Calculations on B2 ScCd (space group Pm-3m) (at 1 GPa) with CHGNet 0.3.0 (machine-learned potential) yield a GH of 7.46 GPa, a Young's modulus (Voigt–Reuss–Hill average) of 21.34 GPa, an elastic stiffness coefficient c11 of 52.02 GPa, an elastic stiffness coefficient c12 of 49.54 GPa, an elastic stiffness coefficient c44 of 19.34 GPa and a Poisson's ratio from the Hill-averaged bulk and shear moduli of 0.429.